{"compound": "gaseous BMe3(AsH3)⁻", "system": "doublet, in loosely held pieces, anion of: (arsine)trimethylboron", "method": "ωB97X-D3(BJ)", "zero-point vibrational energy [eV]": 3.685}
{"compound": "gaseous V(OH)3⁻", "system": "quartet, anion of: trihydroxovanadium", "method": "ωB97X-D3(BJ)", "zero-point vibrational energy [eV]": 1.011, "min. harmonic vib. freq. [1/cm]": 120, "highest harmonic frequency [1/cm]": 3878}